Calculated properties

formula, system, method, remark, result
orthorhombic Hf0.5Zr0.5O2 MIM structure with W(001) electrodes, O atom (bonded to 1 Zr at 1.90 Å and 1 W at 1.91 Å with an angle of 142°; 1.7 Å into the orthorhombic Hf0.5Zr0.5O2 from the electrode's outer plane that the polarization points away from) in a stack, r2SCAN ΔSCF, atoms' shifts narrowly missed their lab check; one small model of the interface; the oxide's binding energies are probably too high, "O 1s binding energy relative to the Fermi level, calibrated to one measured line 530.82 eV"
hydroxylated (0001) surface of α-Al2O3 with a bridging OH density of 15.3 nm⁻², "surface O atom (bonded to H and 2 Al, and to Al of the adsorbate; 0.1 Å above the adsorbate-free surface's top heavy atom) beside the adsorbed product of the step O-H* + O-AlMeCl* → (O)2AlCl* + CH4 (earlier: AlMe2Cl monomer binds at O-H and loses Me as CH4), coverage = 0.73/nm2", HSE06 ΔSCF on r2SCAN+rVV10 geometries, "its lab check passed, but had no case like this; the product may have lower forms", O 1s XPS binding energy referred to the vacuum level of the surface before adsorption and calibrated to a single measured peak 537.22 eV; O 1s relative binding energy (substrate line set to zero) 3.07 eV
α-cristobalite SiO2(101) surface with 4.9 single silanol groups per nm², "surface O atom (bonded to H and Si, and to In of the adsorbate; donating an H bond to O; 0.2 Å below the adsorbate-free surface's top heavy atom) beside intact adsorbed InMe3, coverage = 0.61/nm2", HSE06 ΔSCF on r2SCAN+rVV10 geometries, "its lab check passed, but had no case like this", O 1s XPS binding energy referred to the vacuum level of the surface before adsorption and calibrated to a single measured peak 538.76 eV; O 1s relative binding energy (substrate line set to zero) 0.80 eV
amorphous InGaZnO4 surface with OH at an areal density of 6.9 nm⁻², "surface O atom (bonded to Zn and Ga, and to B of the adsorbate; 0.5 Å below the adsorbate-free surface's top heavy atom) beside intact adsorbed BF3, coverage = 0.86/nm2", PBEsol ΔSCF on r2SCAN+rVV10 geometries, "its lab check passed, but had no case like this; one small patch, and a learned potential made the glass; the surface is metastable, as it has a lower form; partly dissociated, with a bond stretched by over 18%; a bond of the surface opens", O 1s XPS binding energy referred to the vacuum level of the surface before adsorption and calibrated to a single measured peak 536.16 eV; O 1s relative binding energy (substrate line set to zero) 1.51 eV
hydroxylated m-HfO2(-111) with terminal and bridging OH coverages of 2.3 and 2.3 nm⁻², "surface O atom (bonded to 3 Hf, and to Zn of the adsorbate; 1.6 Å below the adsorbate-free surface's top heavy atom) beside intact adsorbed ZnEt2, coverage = 0.76/nm2", HSE06 ΔSCF on r2SCAN+rVV10 geometries, "its lab check passed, but had no case like this", O 1s XPS binding energy referred to the vacuum level of the surface before adsorption and calibrated to a single measured peak 534.94 eV; O 1s relative binding energy (substrate line set to zero) -0.25 eV